Computed values

transition-state theory on rev-vdW-DF2//r²SCAN+rVV10 (no better than guessing on published processes) gives the initial uptake of tetrakis(dimethylamido)hafnium after the inhibitor (dimethylamino)trimethylsilane (100 Pa; a layer with a one-molecule gap in each cell wherever it stays) on clean C54 TiSi₂(001) versus amorphous HfO₂ with 6.7 OH groups per nm² (precursor gas at 10 Pa) (remark: this method missed its lab check on sticking probabilities; first steps on ideal surfaces, not a film's selectivity; one patch of a glass that a learned potential made; the slab has a lower form; this approach missed its lab check on selectivity; uptake on HfO2 is rough; uptake on TiSi2(001) is rough) a log10 of the uptake rate on TiSi2(001) over that on HfO2 (150 °C) of 3.1 and a log10 of the uptake rate on TiSi2(001) over that on HfO2 (250 °C) of 4.3.